Within LAK on r2SCAN geometries, a Ga atom (bonded to 4 O; 3.71 Å from the defect) at an O vacancy holding one H (charge -1; as H on metal; the missing O was bonded to 2 In, 1 Ga and 1 Zn; nearest metals In at 1.3 Å, In at 2.1 Å, Ga at 2.3 Å, Zn at 2.7 Å and Ga at 3.4 Å) in amorphous InGaZnO4 (cooled at 3 K/ps) (remark: such values missed their lab check; a learned potential made the glass; metals trap two of the electrons, and in HSE06 such forms are almost never as stable as charge +1) is found to have a ⁷¹Ga C_Q of 23.3 MHz.